Simulation summary

formula & symmetry & system & method & PKA displacement magnitude Δr(t = 269.86 fs) [Å] & PKA displacement magnitude Δr(t = 407.57 fs) [Å] \\
\hline
SiC & P6_3mc & C primary knock-on atom (PKA), one simulation of a 27.1 eV primary knock-on atom with 4 bonds to Si on one of the crystallographically distinct 4H sites, supercell of 192 atoms at 0 K, launched in the [-1 0.52 0.48 0.73] direction, 45° from head-on to a bonded atom, along a line missing the silicon atom 4.3 Å ahead by 0.9 Å & r2SCAN molecular dynamics & 3.92 & 4.22 \\